DFT results

transition-state theory on ωB97M(2)//PBE0-D3(BJ) run on gas-phase reaction BiPh3 + NH3 → BiPh2(NH2) + C6H6 (remark: not checked against measurements; the barrier from the reactants' complex may be much higher) finished: decadic logarithm of the rate per molecule (s⁻¹) at T = 200 °C with 100 Pa of the co-reactant = -15.9, decadic logarithm of the rate per molecule (s⁻¹) at T = 300 °C with 100 Pa of the co-reactant = -12.7, decadic logarithm of the rate per molecule (s⁻¹) at T = 400 °C with 100 Pa of the co-reactant = -10.4
B3LYP-D4/C-PCM run on first transition state in the aqueous oxidation of the Ge-Si bond of Ge(SiH3)(OH)2-SiH3 (a cluster model of SiGe) by HO2⁻, 6 further explicit waters, etchant at 1 mol/L, multistep oxidation; at this point: Si-O forms finished: d(Ge–Si) for the bond to the leaving group = 2.404 Å, imaginary frequency magnitude = 34 cm⁻¹